Within ωB97M-V/SMD//B3LYP-D4 with no outer waters, [Ce(C$_8$H$_4$O$_4$)(H$_2$O)$_8$]+ (solvent: water) (tricapped trigonal prismatic, doublet, ligand bound by 1 carboxyl O; ligand, in any protonation state: phthalate) is found to have a Wiberg bond order from Ce to the ligand's carboxyl O of 0.43, a lowest Wiberg bond order from Ce to water of 0.25 and a highest Wiberg bond order from Ce to water of 0.31.